Simulation summary

When HfPd2Al in P63/mmc is calculated with HSE06, the electronic DOS in a window of about ±0.2 eV centered on the Fermi energy is 0.393 states/eV per atom. We ran PBEsol on Fe2Mn in Immm (remark: not the ground state; doubtful) and found that its electronic DOS in a window of about ±0.2 eV centered on the Fermi energy is 1.287 states/eV per atom, its mean Fermi velocity ⟨vF⟩ is 2.949 10⁵ m/s, its spin polarisation near the Fermi level is -9.05 %, its Voigt–Reuss–Hill shear modulus is 148.2 GPa, its Young's modulus (Voigt–Reuss–Hill average) is 354.5 GPa and its maximum local spin moment is 1.381 μB.